Calculated properties

1. hydroxyl-terminated α-Al<sub>2</sub>O<sub>3</sub>(0001) (15.3 μ-OH/nm²), band of the O-H stretch of hydrogen-bonded OH bonded to two Al (the higher in wavenumber of 2 such; one mode per cell) at the reacting site after the step O-H* + (O)2MoF4* → (O)3MoF3* + HF (earlier: MoF6 binds at O-H and loses F as HF, then the grafted group loses F as HF to another O-H), cell area 1.4 nm²: rev-vdW-DF2 (remark: the product may have lower forms) ⟨d⟩ of the stretching bonds 0.985 Å